At the r²SCAN level, ordered Sn0.5Ge0.5 (space group P-3m1, No. 164) shows a formation enthalpy of 0.1 eV/atom. According to PBE, ordered CdSe0.2Te0.8 (space group Cm, No. 8) (remark: doubtful: it relaxed to a cell whose proportions differ from the given one's by over 8%) has a mean atomic volume of 35 A^3/atom. According to PBE, the Cu_Al^{×} defect (next to 5 Al, 3 Cu, 2 Mo and 2 Ta) in TaMo2Cu2Al6 (space group Cm, No. 8) (pure-element reservoirs, 33-atom supercell) has a defect formation energy of 1.0 eV. At the PBE+D4 level, the V_Na^{×} defect (next to 1 Br and 5 Cl) in Na6Cl5Br (space group C2/m, No. 12) (pure-element reservoirs, 36-atom supercell) (remark: doubtful: it includes the strain energy of another functional's geometry) shows a defect formation energy of 4.8 eV. According to WC, AlGa3O6 (space group Cm) has an energy relative to the composition-weighted average of Ga2O3 and Al2O3 in their C2/m forms of -6.539 meV atom⁻¹. According to PBE, the Bi_S defect in KAuS (space group Cmcm, No. 63) (sublattice concentration 1/8) has a theoretical largest energy gap near the Fermi level of 1.164 eV and a theoretical energy separation between the highest filled and lowest empty states of 0.266 eV. At the PBEsol level, In3PAs2 (space group P3m1, No. 156) shows a length of lattice vector a of 4.256 angstrom and a c-axis length of 10.43 angstrom. According to PET-MAD-S 1.6 (machine-learned potential), AlB5N6 (space group P-62m, No. 189) (remark: doubtful: it includes the strain energy of another functional's geometry) has an energy relative to the composition-weighted average of BN and AlN in their P-6m2 forms of 153.7 meV atom⁻¹.